Computed values

WC predicts that Au3As in Pm-3m has a ΔEf of 0.51 eV per atom.
PET-OMAD-S (machine-learned potential) gives chalcopyrite MgSnP2 a mean phonon thermal conductivity κph at a temperature of 300 K of 15.55 W/mK, a κph(300 K) perpendicular to the c axis of 15.03 W/mK, a c-axis phonon thermal conductivity κph at T = 300 K of 16.61 W/mK and a directionally averaged lattice thermal conductivity at 300 K without isotope scattering of 16.26 W/mK.
SevenNet-0 (machine-learned potential) predicts that CsK3H4O4 in P1 has a Voigt–Reuss–Hill shear modulus of 9.89 GPa, a VRH-averaged elastic modulus E of 25.91 GPa, a maximum zone-centre vibrational frequency of the computational cell of 3439 cm^-1, an enthalpy of mixing ΔH_mix from the Cmc21 end members KHO and CsHO of 19.43 meV atom⁻¹, a VRH Poisson's ratio of 0.309 and a longitudinal sound velocity vl (polycrystalline) of 3.590 km/s.
PET-OMat-S (machine-learned potential) predicts that Y3Ru2Au in P4/mmm has a lowest ω_opt(Γ) (< 0 if imaginary) of 52.35 cm^-1.
PET-MAD-S 1.6 (machine-learned potential) predicts that TiTaCuC in R3m has a c44 of 44.59 GPa and a VRH Poisson's ratio of 0.331.
DFT (r2SCAN) predicts that Mg2CdSnS4 in R3m (using the Mg2CdZnS4 cell parameters) (remark: without LO-TO splitting) has a maximum zone-center phonon frequency (no LO-TO splitting) of 390 cm^-1.
PET-OMat-S (machine-learned potential) gives NbAu3 in P4/nmm a ΔEf of -0.05 eV per atom.
hybrid DFT (HSE06) predicts that CuPt-ordered GaAlAs2 ((0001) plane strained biaxially by -1.5%) has a calculated direct band gap of 1.913 eV.